DFT results

## NbNi4Ta in P-3m1
HSE results
ΔH_f: -0.1 eV atom⁻¹

## CaPdAl2Ge in I4mm
r²SCAN results
ΔH_f: -0.7 eV atom⁻¹